According to r2SCAN meta-GGA, I trapped at a vacancy of Al in TiAl3 (space group I4/mmm) (the lowest of the inequivalent Al sites, I next to 4 Ti and 8 Al) has a closest I-Ti contact of 2.83 Å, a closest I-Al contact of 2.87 Å and an off-centre distance of iodine from the closest ideal aluminum site (vacated) of 0.00 Å.